First-principles data

RP Ca2TiO4, unstressed; DFT-LDA (remark: not checked against measurements); energy relative to 1 perovskite CaTiO3 + 1 rock-salt CaO 179.0 meV per formula unit